Simulation summary

HSE06 gives the complex formed by nitrogen in an interstitial position and oxygen in an interstitial position in 4H-silicon carbide (in its lowest form at each charge) (remark: not checked against measurements) a change in formation energy at a hydrostatic volume change of -1.5% (charge +2, Fermi level at the valence band top) of 376 meV, a change in formation energy at a hydrostatic volume change of +1.5% (charge +2, Fermi level at the valence band top) of -362 meV, a change in formation energy at -2% biaxial strain in the (001) plane (charge +2, Fermi level at the valence band top) of 644 meV, a change in formation energy at +2% biaxial strain in the (001) plane (charge +2, Fermi level at the valence band top) of -280 meV, a change in formation energy at -1% strain under uniaxial stress along [100] in the most favourable orientation (charge +2, Fermi level at the valence band top) of 149 meV and a change in formation energy at +1% strain under uniaxial stress along [100] in the most favourable orientation (charge +2, Fermi level at the valence band top) of -61 meV.

HSE06 gives O on P's site next to a vacancy of In in zinc-blende InP [F-43m] (in its lowest form at each charge) a change in formation energy at a hydrostatic volume change of -1.5% (charge -2, Fermi level at the valence band top) of -227 meV, a change in formation energy at a hydrostatic volume change of +1.5% (charge -2, Fermi level at the valence band top) of 198 meV, a change in formation energy at -2% biaxial strain in the (001) plane in the most favourable orientation (charge -2, Fermi level at the valence band top) of -464 meV, a change in formation energy at +2% biaxial strain in the (001) plane in the most favourable orientation (charge -2, Fermi level at the valence band top) of -38 meV, a change in formation energy at -1% strain under uniaxial stress along [110] in the most favourable orientation (charge -2, Fermi level at the valence band top) of -197 meV and a change in formation energy at +1% strain under uniaxial stress along [110] in the most favourable orientation (charge -2, Fermi level at the valence band top) of -29 meV.

HSE06 gives W on Hf's site next to a vacancy of Hf in monoclinic HfO2 [P21/c] (in its lowest form at each charge) (remark: not checked against measurements) a change in formation energy at a hydrostatic volume change of -1.5% (charge -2, Fermi level at the valence band top) of 11 meV, a change in formation energy at a hydrostatic volume change of +1.5% (charge -2, Fermi level at the valence band top) of -4 meV, a change in formation energy at +2% biaxial strain in the (001) plane (charge -2, Fermi level at the valence band top) of -236 meV, a change in formation energy at -1% strain under uniaxial stress along [100] (charge -2, Fermi level at the valence band top) of 97 meV and a change in formation energy at +1% strain under uniaxial stress along [100] (charge -2, Fermi level at the valence band top) of -105 meV.

HSE06 predicts that palladium incorporated on the gallium sublattice in monoclinic gallium oxide (in its lowest form at each charge) (remark: not checked against measurements) has a change in formation energy at a hydrostatic volume change of -1.5% (charge +1, Fermi level at the valence band top) of 21 meV, a change in formation energy at a hydrostatic volume change of +1.5% (charge +1, Fermi level at the valence band top) of -21 meV, a change in formation energy at -2% biaxial strain in the (001) plane (charge +1, Fermi level at the valence band top) of 28 meV, a change in formation energy at +2% biaxial strain in the (001) plane (charge +1, Fermi level at the valence band top) of 57 meV, a change in formation energy at -1% strain under uniaxial stress along [100] (charge +1, Fermi level at the valence band top) of -7 meV and a change in formation energy at +1% strain under uniaxial stress along [100] (charge +1, Fermi level at the valence band top) of 9 meV.

PBEsol gives rhenium incorporated on the titanium sublattice in TiN (titanium nitride) (remark: not checked against measurements) a change in formation energy at a hydrostatic volume change of -1.5% of 20 meV, a change in formation energy at a hydrostatic volume change of +1.5% of -17 meV, a change in formation energy at -2% biaxial strain in the (001) plane of 48 meV, a change in formation energy at +2% biaxial strain in the (001) plane of -37 meV, a change in formation energy at -1% strain under uniaxial stress along [100] of 9 meV and a change in formation energy at +1% strain under uniaxial stress along [100] of -10 meV.

HSE06 predicts that phosphorus incorporated on the aluminum sublattice in α-alumina (in its lowest form at each charge) (remark: the supercell may bias an open shell's anisotropy; not checked against measurements) has a change in formation energy at a hydrostatic volume change of -1.5% (charge -1, Fermi level at the valence band top) of 250 meV, a change in formation energy at a hydrostatic volume change of +1.5% (charge -1, Fermi level at the valence band top) of -248 meV, a change in formation energy at -2% biaxial strain in the (001) plane (charge -1, Fermi level at the valence band top) of 542 meV and a change in formation energy at +2% biaxial strain in the (001) plane (charge -1, Fermi level at the valence band top) of -767 meV.

HSE06 gives a substitutional ruthenium dopant in Ge (germanium) (in its lowest form at each charge) a change in formation energy at a hydrostatic volume change of -1.5% (charge -1, Fermi level at the valence band top) of -22 meV and a change in formation energy at -2% biaxial strain in the (001) plane in the most favourable orientation (charge -1, Fermi level at the valence band top) of -237 meV.

PBEsol gives In on W's site in W [Im-3m] (remark: this method missed its lab check) a change in formation energy at a hydrostatic volume change of -1.5% of 98 meV, a change in formation energy at a hydrostatic volume change of +1.5% of -101 meV, a change in formation energy at -2% biaxial strain in the (110) plane of 142 meV, a change in formation energy at +2% biaxial strain in the (110) plane of -171 meV, a change in formation energy at -1% strain under uniaxial stress along [100] of 22 meV and a change in formation energy at +1% strain under uniaxial stress along [100] of -37 meV.

HSE06 predicts that boron incorporated on the silicon sublattice in zinc blende SiGe (an ordered alloy, in its lowest form at each charge) (remark: the same atoms are lower as another defect; not checked against measurements) has a change in formation energy at a hydrostatic volume change of -1.5% (charge -1, Fermi level at the valence band top) of -144 meV, a change in formation energy at a hydrostatic volume change of +1.5% (charge -1, Fermi level at the valence band top) of 137 meV, a change in formation energy at -2% biaxial strain in the (001) plane (charge -1, Fermi level at the valence band top) of -348 meV, a change in formation energy at +2% biaxial strain in the (001) plane (charge -1, Fermi level at the valence band top) of 60 meV, a change in formation energy at -1% strain under uniaxial stress along [110] (charge -1, Fermi level at the valence band top) of -130 meV and a change in formation energy at +1% strain under uniaxial stress along [110] (charge -1, Fermi level at the valence band top) of 16 meV.

PBEsol predicts that Si on Al's site in θ-CuAl2 [I4/mcm] (remark: not checked against measurements) has a change in formation energy at a hydrostatic volume change of -1.5% of -22 meV, a change in formation energy at a hydrostatic volume change of +1.5% of 21 meV, a change in formation energy at -2% biaxial strain in the (001) plane of -77 meV, a change in formation energy at +2% biaxial strain in the (001) plane of 96 meV, a change in formation energy at -1% strain under uniaxial stress along [100] of -14 meV and a change in formation energy at +1% strain under uniaxial stress along [100] of 17 meV.

HSE06 predicts that arsenic incorporated on the nitrogen sublattice in AlN (aluminum nitride) (in its lowest form at each charge) (remark: not checked against measurements) has a change in formation energy at a hydrostatic volume change of -1.5% (charge +1, Fermi level at the valence band top) of 329 meV, a change in formation energy at a hydrostatic volume change of +1.5% (charge +1, Fermi level at the valence band top) of -322 meV, a change in formation energy at -2% biaxial strain in the (001) plane (charge +1, Fermi level at the valence band top) of 697 meV, a change in formation energy at +2% biaxial strain in the (001) plane (charge +1, Fermi level at the valence band top) of -645 meV, a change in formation energy at -1% strain under uniaxial stress along [100] in the most favourable orientation (charge +1, Fermi level at the valence band top) of 115 meV and a change in formation energy at +1% strain under uniaxial stress along [100] in the most favourable orientation (charge +1, Fermi level at the valence band top) of -117 meV.

HSE06 predicts that hydrogen in an interstitial position in cubic diamond (carbon) (in its lowest form at each charge) has a change in formation energy at a hydrostatic volume change of -1.5% (charge +1, Fermi level at the valence band top) of 151 meV, a change in formation energy at a hydrostatic volume change of +1.5% (charge +1, Fermi level at the valence band top) of -155 meV, a change in formation energy at -2% biaxial strain in the (001) plane in the most favourable orientation (charge +1, Fermi level at the valence band top) of 483 meV, a change in formation energy at +2% biaxial strain in the (001) plane in the most favourable orientation (charge +1, Fermi level at the valence band top) of -122 meV, a change in formation energy at -1% strain under uniaxial stress along [110] in the most favourable orientation (charge +1, Fermi level at the valence band top) of 94 meV and a change in formation energy at +1% strain under uniaxial stress along [110] in the most favourable orientation (charge +1, Fermi level at the valence band top) of -81 meV.

HSE06 predicts that F on N's site next to Li on Ga's site in wurtzite GaN [P63mc] (in its lowest form at each charge) (remark: not checked against measurements) has a change in formation energy at a hydrostatic volume change of -1.5% (charge +1, Fermi level at the valence band top) of 106 meV, a change in formation energy at a hydrostatic volume change of +1.5% (charge +1, Fermi level at the valence band top) of -116 meV, a change in formation energy at -2% biaxial strain in the (001) plane (charge +1, Fermi level at the valence band top) of 320 meV, a change in formation energy at +2% biaxial strain in the (001) plane (charge +1, Fermi level at the valence band top) of -251 meV, a change in formation energy at -1% strain under uniaxial stress along [100] in the most favourable orientation (charge +1, Fermi level at the valence band top) of 90 meV and a change in formation energy at +1% strain under uniaxial stress along [100] in the most favourable orientation (charge +1, Fermi level at the valence band top) of -36 meV.

PBEsol gives aluminum incorporated on the silicon sublattice in CaF2-type nickel disilicide (remark: not checked against measurements) a change in formation energy at a hydrostatic volume change of -1.5% of 5 meV, a change in formation energy at a hydrostatic volume change of +1.5% of -6 meV, a change in formation energy at -2% biaxial strain in the (001) plane of 22 meV, a change in formation energy at +2% biaxial strain in the (001) plane of 22 meV, a change in formation energy at -1% strain under uniaxial stress along [100] of 4 meV and a change in formation energy at +1% strain under uniaxial stress along [100] of 2 meV.

HSE06 gives the complex formed by a silicon-on-nitrogen antisite defect and a vacancy on the nitrogen sublattice in β-silicon nitride (in its lowest form at each charge) (remark: not checked against measurements) a change in formation energy at a hydrostatic volume change of -1.5% (charge -2, Fermi level at the valence band top) of 240 meV, a change in formation energy at a hydrostatic volume change of +1.5% (charge -2, Fermi level at the valence band top) of -261 meV, a change in formation energy at -2% biaxial strain in the (001) plane (charge -2, Fermi level at the valence band top) of 99 meV, a change in formation energy at +2% biaxial strain in the (001) plane (charge -2, Fermi level at the valence band top) of -320 meV, a change in formation energy at -1% strain under uniaxial stress along [100] in the most favourable orientation (charge -2, Fermi level at the valence band top) of -145 meV and a change in formation energy at +1% strain under uniaxial stress along [100] in the most favourable orientation (charge -2, Fermi level at the valence band top) of -150 meV.

HSE06 gives interstitial N in bixbyite In2O3 [Ia-3] (in its lowest form at each charge) (remark: the supercell may bias an open shell's anisotropy; not checked against measurements) a change in formation energy at a hydrostatic volume change of -1.5% (charge +2, Fermi level at the valence band top) of 203 meV, a change in formation energy at a hydrostatic volume change of +1.5% (charge +2, Fermi level at the valence band top) of -201 meV, a change in formation energy at -2% biaxial strain in the (001) plane in the most favourable orientation (charge +2, Fermi level at the valence band top) of 150 meV, a change in formation energy at +2% biaxial strain in the (001) plane in the most favourable orientation (charge +2, Fermi level at the valence band top) of -407 meV, a change in formation energy at -1% strain under uniaxial stress along [110] in the most favourable orientation (charge +2, Fermi level at the valence band top) of -3 meV and a change in formation energy at +1% strain under uniaxial stress along [110] in the most favourable orientation (charge +2, Fermi level at the valence band top) of -83 meV.

HSE06 predicts that the complex formed by a substitutional boron dopant and manganese in an interstitial position in Si (silicon) (in its lowest form at each charge) has a change in formation energy at a hydrostatic volume change of -1.5% (charge +1, Fermi level at the valence band top) of -61 meV, a change in formation energy at a hydrostatic volume change of +1.5% (charge +1, Fermi level at the valence band top) of 58 meV, a change in formation energy at -2% biaxial strain in the (001) plane in the most favourable orientation (charge +1, Fermi level at the valence band top) of -10 meV, a change in formation energy at +2% biaxial strain in the (001) plane in the most favourable orientation (charge +1, Fermi level at the valence band top) of 263 meV, a change in formation energy at -1% strain under uniaxial stress along [110] in the most favourable orientation (charge +1, Fermi level at the valence band top) of 39 meV and a change in formation energy at +1% strain under uniaxial stress along [110] in the most favourable orientation (charge +1, Fermi level at the valence band top) of 51 meV.

HSE06 predicts that tin incorporated on the titanium sublattice in anatase (titanium dioxide) (in its lowest form at each charge) (remark: not checked against measurements) has a change in formation energy at a hydrostatic volume change of -1.5% (charge 0) of 141 meV, a change in formation energy at a hydrostatic volume change of +1.5% (charge 0) of -137 meV, a change in formation energy at -2% biaxial strain in the (001) plane (charge 0) of 126 meV, a change in formation energy at +2% biaxial strain in the (001) plane (charge 0) of -103 meV, a change in formation energy at -1% strain under uniaxial stress along [100] in the most favourable orientation (charge 0) of 26 meV and a change in formation energy at +1% strain under uniaxial stress along [100] in the most favourable orientation (charge 0) of -19 meV.

HSE06 gives Se on O's site in monoclinic ZrO2 [P21/c] (in its lowest form at each charge) (remark: the supercell may bias an open shell's anisotropy; not checked against measurements) a change in formation energy at a hydrostatic volume change of -1.5% (charge -1, Fermi level at the valence band top) of 155 meV, a change in formation energy at a hydrostatic volume change of +1.5% (charge -1, Fermi level at the valence band top) of -164 meV, a change in formation energy at -2% biaxial strain in the (001) plane (charge -1, Fermi level at the valence band top) of 867 meV, a change in formation energy at +2% biaxial strain in the (001) plane (charge -1, Fermi level at the valence band top) of -716 meV, a change in formation energy at -1% strain under uniaxial stress along [100] (charge -1, Fermi level at the valence band top) of 63 meV and a change in formation energy at +1% strain under uniaxial stress along [100] (charge -1, Fermi level at the valence band top) of -73 meV.

PBEsol predicts that tantalum incorporated on the titanium sublattice in C54-titanium disilicide (remark: not checked against measurements) has a change in formation energy at a hydrostatic volume change of -1.5% of 20 meV, a change in formation energy at a hydrostatic volume change of +1.5% of -17 meV, a change in formation energy at -2% biaxial strain in the (001) plane of 57 meV, a change in formation energy at +2% biaxial strain in the (001) plane of -38 meV, a change in formation energy at -1% strain under uniaxial stress along [100] of 15 meV and a change in formation energy at +1% strain under uniaxial stress along [100] of -12 meV.

PBEsol gives S on Cu's site in Cu [Fm-3m] (remark: this method missed its lab check) a change in formation energy at a hydrostatic volume change of -1.5% of 50 meV, a change in formation energy at a hydrostatic volume change of +1.5% of -50 meV, a change in formation energy at -2% biaxial strain in the (111) plane of 55 meV, a change in formation energy at +2% biaxial strain in the (111) plane of -106 meV, a change in formation energy at -1% strain under uniaxial stress along [100] of 3 meV and a change in formation energy at +1% strain under uniaxial stress along [100] of -8 meV.

HSE06 gives silver incorporated on the silicon sublattice in quartz (silica) [P3221, No. 154] (in its lowest form at each charge) (remark: the supercell may bias an open shell's anisotropy; not checked against measurements) a change in formation energy at a hydrostatic volume change of -1.5% (charge -2, Fermi level at the valence band top) of 68 meV, a change in formation energy at a hydrostatic volume change of +1.5% (charge -2, Fermi level at the valence band top) of -69 meV, a change in formation energy at -2% biaxial strain in the (001) plane (charge -2, Fermi level at the valence band top) of 219 meV, a change in formation energy at +2% biaxial strain in the (001) plane (charge -2, Fermi level at the valence band top) of -234 meV, a change in formation energy at -1% strain under uniaxial stress along [100] in the most favourable orientation (charge -2, Fermi level at the valence band top) of 29 meV and a change in formation energy at +1% strain under uniaxial stress along [100] in the most favourable orientation (charge -2, Fermi level at the valence band top) of -95 meV.

HSE06 predicts that magnesium incorporated on the hafnium sublattice in HfZrO4 (HZO) [Pc, No. 7] (an ordered alloy, in its lowest form at each charge) (remark: the supercell may bias an open shell's anisotropy; not checked against measurements) has a change in formation energy at a hydrostatic volume change of -1.5% (charge -1, Fermi level at the valence band top) of 23 meV, a change in formation energy at a hydrostatic volume change of +1.5% (charge -1, Fermi level at the valence band top) of -29 meV, a change in formation energy at -2% biaxial strain in the (001) plane (charge -1, Fermi level at the valence band top) of -91 meV, a change in formation energy at +2% biaxial strain in the (001) plane (charge -1, Fermi level at the valence band top) of 8 meV, a change in formation energy at -1% strain under uniaxial stress along [100] (charge -1, Fermi level at the valence band top) of -38 meV and a change in formation energy at +1% strain under uniaxial stress along [100] (charge -1, Fermi level at the valence band top) of 26 meV.

HSE06 gives an indium–oxygen divacancy in InGaZnO4 (IGZO) [P2/m, No. 10] (with its cations ordered, in its lowest form at each charge) (remark: not checked against measurements) a change in formation energy at a hydrostatic volume change of -1.5% (charge -1, Fermi level at the valence band top) of 38 meV, a change in formation energy at a hydrostatic volume change of +1.5% (charge -1, Fermi level at the valence band top) of -60 meV, a change in formation energy at -2% biaxial strain in the (001) plane (charge -1, Fermi level at the valence band top) of -150 meV, a change in formation energy at +2% biaxial strain in the (001) plane (charge -1, Fermi level at the valence band top) of -50 meV, a change in formation energy at -1% strain under uniaxial stress along [100] (charge -1, Fermi level at the valence band top) of -48 meV and a change in formation energy at +1% strain under uniaxial stress along [100] (charge -1, Fermi level at the valence band top) of 36 meV.